DFT results

| formula | symmetry | theory | result |
|---|---|---|---|
| Au₃₁Mn₉ | P4/m | r²SCAN | number of 3d electrons per manganese atom in filled states 5.4; occupied Mn 3d band center relative to the Fermi level -3.52 eV; number of 5d electrons per gold atom in filled states 9.7; occupied Au 5d band center relative to the Fermi level -4.68 eV |
| FeRbP₂O₇ | P2₁/c | r²SCAN+U shifted to the HSE06 gap | refractive index at 589 nm in a direction 17° from the a axis 1.68; index of refraction for b-polarized light (589 nm) 1.72; refractive index at 589 nm at 33° to the c axis 1.72 |